First-principles data

Compound & Space group & Case & Method & Mean nearest-neighbour distance [Å] & Slab thickness between the outermost nuclei [Å] & min. internuclear distance [Å] \\
\hline
PdIn$_{4}$(101) slab & P4/nbm, #125 & d$_{slab}$ = 6.4 Å & DFT-PBEsol & 2.706 & 5.026 & 2.665 \\
PtPdTe$_{2}$Se$_{2}$(010) slab & P2$_{1}$/c, #14 & d$_{slab}$ = 9.8 Å & DFT-r2SCAN & 2.580 & 8.328 & 2.501 \\
Sc$_{4}$CN(010) slab & C2/m, #12 & d$_{slab}$ = 9.7 Å & DFT-r2SCAN & 2.149 & 8.212 & 2.030 \\
YNbO4 & P2/c & (010) surface, 5.4 Å film & DFT-HSE06 & 1.893 & 4.659 & 1.825 \\